Calculated properties

Q: What does r2SCAN meta-GGA give for TiMnGe2 (Pbam)?
A: The largest local moment is 2.67 μB, the magnetization is 0.00 T, the absolute spin polarisation at the Fermi level is 0.00 % and the energy advantage of parallel spin alignment over the best alternative arrangement is -30 meV per magnetic atom.

Q: What does r²SCAN+rVV10 give for LaVS4 (P-1)?
A: The largest local moment is 1.60 μB, the magnetization is 0.00 T and the absolute spin polarisation at the Fermi level is 13 %.

Q: What does r²SCAN+U+rVV10 give for V$_2$WO$_7$ (vanadium tungsten oxide) (P2$_1$/c, no. 14)?
A: The largest local moment is 0.78 μB, the magnetization is 0.00 T and the energy advantage of parallel spin alignment over the best alternative arrangement is -1 meV per magnetic atom.

Q: What does r²SCAN+U give for Ca$_2$TiVO$_6$ (calcium titanium vanadium oxide) (P2$_1$/c, no. 14) (remark: the magnetic order is undecided)?
A: The largest local moment is 0.79 μB, the magnetization is 0.00 T and the energy advantage of parallel spin alignment over the best alternative arrangement is -1 meV per magnetic atom.